When Ca in Im-3m is calculated with LDA (remark: doubtful), the Drude plasma energy (mean over directions) is 2.839 eV.

As measured, unstrained SiC (6H, P63mc) has a hole mass of 1 m_e (single overall value). When 6H-SiC (+1% [11-20] uniaxial strain) is calculated with GFN1-xTB (tight binding), the hole mass (harmonic mean over directions) is 0.897 m_e, the energy relative to the unstrained cell is 1.225 meV/atom and the uniaxial stress, positive in tension is 3.467 GPa.